Calculated properties

formula, case, method, remark, energy of the segregated solute minus that of the solute on a substitutional site in bulk RuAl [eV]
Mn replacing Al at the coincidence interface of RuAl(110) with O-terminated α-quartz SiO2(0001), "most open Al site substituted (one solute per 1.26 nm²), 10:6 commensurate cells, misorientation 0°, SiO2 strains 1.1% and -1%", r²SCAN, "not checked against measurements; an idealized interface, with no sites tried inside the SiO2; the partner has distorted; the host has moments that may be an artifact; the interface was relaxed in a higher electronic state", 0.29
Ti on a Ru site at the Σ7 (321)[-111] symmetric tilt grain boundary of CsCl-structured RuAl, "Ru substitutional site, 2.9 Å off the boundary plane, 1 solute/1.00 nm²", r²SCAN, not checked against measurements, -0.36